Computed values

Formula; Case; Theory; Remark; Shortest adsorbate–surface Br–Hf distance [Å]; Closest H···O hydrogen-bonding contact, adsorbate Br-H as donor [Å]; Largest Br-H bond length change upon adsorption [Å]
HBr adsorbed on hydroxylated monoclinic HfO2(-111), with 2.3 terminal OH and 2.3 bridging OH per nm²; coverage 0.76 per nm², intact; r2SCAN+rVV10; at best metastable, as a reacted form is lower in r2SCAN+rVV10; 3.20; 1.67; 0.083